* aqueous ligand substitution [Hf(OH)4(H2O)2] + C6H5NO2 → [Hf(C6H4NO2)(OH)3(H2O)2] + H2O, ligand, in any protonation state: picolinate: LC-ωPBE-D3(BJ)/SMD//B3LYP-D4 with no outer waters (remark: not checked against measurements, and ωB97M-V/SMD's mean absolute error on binding constants is 9.3 log units) decadic logarithm of K_eq at 25 °C 5.6
* the aqueous equilibrium [Pt(OH)4(H2O)2] + NH3 ⇌ [Pt(NH3)(OH)4(H2O)] + H2O: DLPNO-CCSD(T)/CBS//B3LYP-D4 plus ωB97M-V/SMD solvation with no outer waters (remark: not checked against measurements, and ωB97M-V/SMD's mean absolute error on binding constants is 9.3 log units) decadic logarithm of K_eq at 25 °C 13.9
* the aqueous equilibrium [MoO2(C2H2O4)(C2O4)(OH)]⁻ + C2H2O4 ⇌ [MoO2(C2HO4)(C2H2O4)(C2O4)]⁻ + H2O, ligand, in any protonation state: oxalate: ωB97M-V/C-PCM//B3LYP-D4 with no outer waters (remark: not checked against measurements, and ωB97M-V/SMD's mean absolute error on binding constants is 9.3 log units) decadic logarithm of K_eq at 25 °C -2.5
* aqueous [AsO2(C2H3O2)(OH)]⁻ + C2H4O2 ⇌ [AsO(C2H3O2)2(OH)2]⁻, ligand, in any protonation state: acetate: LC-ωPBE-D3(BJ)/SMD//B3LYP-D4 with no outer waters (remark: not checked against measurements, and ωB97M-V/SMD's mean absolute error on binding constants is 9.3 log units) decadic logarithm of K_eq at 25 °C -4.1
* [MoO4]²⁻(aq) + C6H6O3(aq) ⇌ [MoO3(C6H5O3)(OH)]²⁻(aq), ligand, in any protonation state: maltolate: r2SCAN-D4/SMD//B3LYP-D4 with no outer waters (remark: not checked against measurements, and ωB97M-V/SMD's mean absolute error on binding constants is 9.3 log units) decadic logarithm of K_eq at 25 °C -4.6
* the aqueous equilibrium [TiO(OH)4]²⁻ + C9H7NO ⇌ [TiO(C9H6NO)(OH)3]²⁻ + H2O, ligand, in any protonation state: 8-hydroxyquinolinate: PBE0-D3(BJ)/SMD//B3LYP-D4 with 12 explicit outer waters (remark: not checked against measurements, and ωB97M-V/SMD's mean absolute error on binding constants is 2.5 log units) decadic logarithm of K_eq at 25 °C 7.6
* aqueous [WO3(OH)]⁻ + C9H7NO ⇌ [WO2(C9H6NO)(OH)2]⁻, ligand, in any protonation state: 8-hydroxyquinolinate: PBE0-D3(BJ)/SMD//B3LYP-D4 with no outer waters (remark: not checked against measurements, and ωB97M-V/SMD's mean absolute error on binding constants is 9.3 log units) decadic logarithm of K_eq at 25 °C 2.2
* aqueous ligand substitution [Pt(NH3)(OH)4(H2O)] + NH3 → [Pt(NH3)2(OH)4] + H2O: ωB97M-V/SMD//B3LYP-D4 with 12 explicit outer waters (remark: not checked against measurements, and ωB97M-V/SMD's mean absolute error on binding constants is 2.5 log units) decadic logarithm of K_eq at 25 °C 10.2, standard Gibbs free energy of reaction at 25 °C -58.2 kJ/mol